Simulation summary

VW3Mo4 [Pmmm] by DFT-r2SCAN → plasma energy 7.14 eV, rms Fermi velocity ⟨v_F²⟩^(1/2) 8.33 ×10⁵ m/s, product of resistivity and mean free path 8.44 ×10⁻¹⁶ Ω m², smallest intraband plasma frequency 7.06 eV, Drude plasma energy (maximum over directions) 7.20 eV, resistivity–mean free path product along the best axis 8.30 ×10⁻¹⁶ Ω m²
RhIrPt2 [I-4m2] by DFT-r2SCAN → Fermi-level density of states 1.24 per eV per atom
NiPt3B [C2/m] by DFT-r2SCAN → net magnetization 0.00 μ_B/atom
CaLaTe2 [P4/mmm] by r2SCAN+rVV10 → total DOS at the Fermi energy calculated with SOC 0.37 per eV per atom
ZrRu4Sn3 [I4/mmm] by DFT-r2SCAN → Zr 4d contribution to N(E_F) in states per eV per Zr atom 0.11, Ru 4d contribution to N(E_F) in states per eV per Ru atom 0.35, Sn 5s contribution to N(E_F) in states per eV per Sn atom 0.033, Sn 5p contribution to N(E_F) in states per eV per Sn atom 0.050
UHIBr [R3m] by DFT-HSE06 → calculated smallest valence-to-conduction band separation at the same k-point 2.18 eV
Ag2ZnGa [Fm-3m] by DFT-r2SCAN → shortest Ag–Ga bond length 2.76 Å, shortest Ag–Zn bond length 2.76 Å
copper chromium disulfide [R3m] by DFT-r2SCAN → bulk modulus K 101 GPa
LaFeNi4 [P-6m2] by DFT-r2SCAN → nearest-neighbour spacing d(Ni–Ni) 2.43 Å, shortest Fe–Ni bond length 2.45 Å, shortest La–Fe bond length 2.91 Å
Hf4In2CP [P-3m1] by DFT-r2SCAN → mean atomic volume 19.0 A^3/atom
YCoSn3 [I4mm] by DFT-r2SCAN → shortest Co–Sn bond length 2.40 Å, shortest Y–Sn bond length 3.30 Å
CsMg3ZnAs3 [Pmm2] by r2SCAN+rVV10 shifted to the HSE06 gap → calculated onset–gap separation (E_onset − E_gap) 0.20 eV, photon energy hν at the 10 per micron onset of direct absorption 2.82 eV, α_dir(589 nm) 2.9 per μm, ideal solar cell efficiency for a 0.5 μm thick absorber with direct absorption only 21.6 %